At the r2SCAN meta-GGA level, Th2Zn2In intermetallic [Cmmm] shows a formation energy per atom of -0.37 eV per atom.

According to DD-RSH-CAM with spin-orbit coupling, Cd2AuAlS4 (cadmium gold aluminum sulfide) [Fmm2] has a calculated DD-RSH-CAM minimum direct gap minus fundamental gap of 0.57 eV.

At the HSE06 hybrid DFT level, yavapaiite-type BaO8P2Ti shows a calculated minimum direct band gap of 4.49 eV.

At the HSE06 hybrid DFT level, Pb15Zr16SnO48 (lead zirconium tin oxide) [Imm2] shows a calculated VBM–CBM gap of 3.37 eV.

At the the study of a defect (r2SCAN, against HSE06's band edges) level, the point defect Zn_{i} in Bi12GeO20 [I23] shows a ΔE_f of the defect at midgap under optimal growth conditions for its formation of 1.56 eV and a formation energy of the interstitial with the Fermi level at midgap, referenced to the pure element of 0.46 eV.

At the r2SCAN meta-GGA level, ScHf3Si4 (scandium hafnium silicide) [Pm] shows a magnetization M of 0.00 Bohr magnetons per atom.

At the optB86b-vdW level, ZnBeSi2N4 [Pc] shows a magnetization M of 0.00 Bohr magnetons per atom.

According to G0W0@r2SCAN, Ge2SiSe6 [Ibam] has a calculated QP gap at the G0W0 level of 2.17 eV.